Computed values

According to r2SCAN meta-GGA, Cd3HgS6Zn2 in P3m1 has an a-axis length of 4.031 Å and a cell parameter along the c axis of 20.00 Å.